Formula & Space group & lab value & Theory & Mean electron mass [m_e] \\
\hline
orthorhombic TiO$_{2}$ & C222$_{1}$ & TiO2 (anatase, I41/amd): electron mass = 1 m_e (approximate) & PBE+U & 1.17 \\